Simulation summary

Q: What does HSE06+D3(BJ) give for interstitially incorporated H close to where an amorphous HfO$_2$ film meets a single layer of WS$_2$ (depth 0.4 Å in 1L-WS$_2$ (from interface 2), 1 O neighbours at q = +1, 1 Hf neighbours at q = -1) (remark: one site in one model; a metastable level; this method missed its lab check; includes rebonding)?
A: The optical (0 → -1) transition level above the monolayer WS$_2$ VBM is 1.97 eV, the Franck-Condon relaxation energy in charge state -1 after the vertical transition from 0 is 0.79 eV, the optical (-1 → 0) transition level above the monolayer WS$_2$ VBM is 0.22 eV, the Franck-Condon relaxation energy in charge state 0 after the vertical transition from -1 is 0.96 eV and the ΔQ (0/-1) is 5.4 amu^½ Å.